First-principles data

We ran harmonic transition-state theory on r²SCAN+rVV10//rev-vdW-DF2 on the reaction Mo(NH2)I4* → Mo(NH)I4* + H* on Mo/N-terminated β-Mo2N(001) (remark: the same calculation in rev-vdW-DF2 missed its lab check on barriers; a pose with a barely broken bond is lower; close to its periodic image, so may depend on the cell's size) and found that its log10 kb (s⁻¹ per site, unit coverages) at 300 °C is 3.5.

We ran harmonic transition-state theory on rev-vdW-DF2 on the dissociation of SiHF3* into SiHF2* and F* on Si-terminated hexagonal MoSi2(10-11) (remark: this method missed its lab check on barriers; the surface itself rearranges; a pose with a barely broken bond is lower) and found that its log10 kb (s⁻¹ per site, unit coverages) at 300 °C is 3.4.

When the reaction Ti(CH3)Cp2* → Ti(CH3)(Cp)* + (Cp)* on Si-terminated C54-TiSi2(111) is calculated with harmonic transition-state theory on r²SCAN+rVV10//rev-vdW-DF2 (remark: the same calculation in rev-vdW-DF2 missed its lab check on barriers; the surface itself rearranges; a much lower path may exist; DFT didn't follow the whole path), the log10 kb (s⁻¹ per site, unit coverages) at 300 °C is 3.3.

When bond scission in CCHCHCHC* to give CHCHCHC* and a carbon adatom on Rh(111) with a pre-existing nitrogen adlayer of 4.0 atoms per nm² (A = 1.01 nm²) is calculated with harmonic transition-state theory on r²SCAN+rVV10//rev-vdW-DF2 (remark: the same calculation in rev-vdW-DF2 missed its lab check on clean surfaces' barriers; the layer rearranges into a higher form than its reference, and a lower one may exist; the slab's lower magnetic state isn't used), the log10 kb (s⁻¹ per site, unit coverages) at 300 °C is 4.9.

We ran harmonic transition-state theory on r²SCAN+rVV10//rev-vdW-DF2 on the reaction SiH2* → SiH* + H* on Co/Si-terminated CoSi(100) precovered with 12.8 Si per nm² (1.17 nm² cell) (remark: the same calculation in rev-vdW-DF2 missed its lab check on clean surfaces' barriers; the surface itself rearranges; the layer rearranges into a higher form than its reference, and a lower one may exist; the slab's lower magnetic state isn't used) and found that its log10 kb (s⁻¹ per site, unit coverages) at 300 °C is 8.1.

We ran harmonic transition-state theory on rev-vdW-DF2 on CH2NH2_ads → CHNH2_ads + H_ads on silicon-terminated tetragonal WSi2(112) (remark: this method missed its lab check on barriers; the surface itself rearranges; the barrier may be too low, as DFT didn't follow the whole path) and found that its log10 kb (s⁻¹ per site, unit coverages) at 300 °C is 5.1.

When the reaction BH2OC(CH3)(CHC(CH3)(O))* → BHOC(CH3)(CHC(CH3)(O))* + H* on Cu(111) is calculated with harmonic transition-state theory on RPBE//rev-vdW-DF2, the log10 kb (s⁻¹ per site, unit coverages) at 300 °C is 11.0 and the log10 of the reactive uptake coefficient per gas-surface collision at T = 300 °C is -19.3.

When loss of one I atom from adsorbed AlClI3 to the surface, forming AlClI2* and I*, on Al-terminated Al3Ti(110) is calculated with harmonic transition-state theory on r²SCAN+rVV10//rev-vdW-DF2 (remark: the same calculation in rev-vdW-DF2 missed its lab check on barriers; further bonds break past the saddle), the log10 kb (s⁻¹ per site, unit coverages) at 300 °C is 4.4.

When the elementary reaction AlH(CH3)2* → AlH(CH3)* + CH3* on the Al-terminated (001) surface of θ-phase CuAl2 with copper preadsorbed at 21.9 atoms/nm² (A = 1.46 nm²) is calculated with harmonic transition-state theory on optB88-vdW//rev-vdW-DF2 (remark: the same calculation in rev-vdW-DF2 missed its lab check on clean surfaces' barriers; the surface itself rearranges; a bond is so stretched that an adsorbate may be little more than its pieces; the layer rearranges into a lower form than its reference; an adsorbed state may be short-lived; the layer has a lower arrangement that the search missed; counts from the reactant's rearranged layer; the top may be too high, as its layer is in a higher form than the reactant's; the layer is metastable), the log10 kb (s⁻¹ per site, unit coverages) at 300 °C is 13.1.

When H transfer from adsorbed SiHI2 to the Ni/Si-terminated NiSi(010) surface (unit cell with b < a < c) to give SiI2* and H* is calculated with harmonic transition-state theory on RPBE//rev-vdW-DF2 (remark: the barrier may be far too high, as the path may not begin at the reactant's lowest pose), the log10 kb (s⁻¹ per site, unit coverages) at 300 °C is 4.0.

When the reaction CNH2* → NH2* + C* on Si-terminated TiSi(210) (axes b < c < a) is calculated with harmonic transition-state theory on rev-vdW-DF2 (remark: this method missed its lab check on barriers; the surface itself rearranges), the log10 kb (s⁻¹ per site, unit coverages) at 300 °C is 0.4.

We ran harmonic transition-state theory on optB88-vdW//rev-vdW-DF2 on the reaction PtCl(CO)2* → PtCl(CO)* + CO* on Si-terminated PtSi(011) (axes b < a < c) (remark: the same calculation in rev-vdW-DF2 missed its lab check on barriers; the barrier may be too low, as DFT didn't follow the whole path) and found that its log10 kb (s⁻¹ per site, unit coverages) at 300 °C is 4.8.

We ran harmonic transition-state theory on r²SCAN+rVV10//rev-vdW-DF2 on the reaction CCC* → C2* + C* on Si-terminated NbSi2(10-12) (remark: the same calculation in rev-vdW-DF2 missed its lab check on barriers; the saddle has no imaginary mode on a rigid slab; the barrier may be too low, as DFT didn't follow the whole path) and found that its log10 kb (s⁻¹ per site, unit coverages) at 300 °C is 1.5.

We ran harmonic transition-state theory on RPBE//rev-vdW-DF2 on the decomposition of adsorbed Al(Me-amd)(C2H5)2 to surface-bound Al(Me-amd)(C2H5) and C2H5 fragments over Al/Ni-terminated NiAl(110) (Me-amd: N,N'-dimethylacetamidinate) and found that its log10 kb (s⁻¹ per site, unit coverages) at 300 °C is 6.2 and its log10 of the reactive uptake coefficient per gas-surface collision at T = 300 °C is -15.7.

We ran harmonic transition-state theory on RPBE//rev-vdW-DF2 on the reaction Zn(Me-amd)(C2H5)* → Zn(Me-amd)* + C2H5* on Ru(0001) (Me-amd: N,N'-dimethylacetamidinate) (remark: no saddle, as the path falls straight to the products; a reactant or product has no intact minimum) and found that its log10 kb (s⁻¹ per site, unit coverages) at 300 °C is 6.0.

When the elementary step WO2Cl2* + Zn* → WO2Cl* + ZnCl* on W(110) is calculated with harmonic transition-state theory on RPBE//rev-vdW-DF2 (remark: only an estimate, as no saddle converged), the log10 kb (s⁻¹ per site, unit coverages) at 300 °C is 7.9.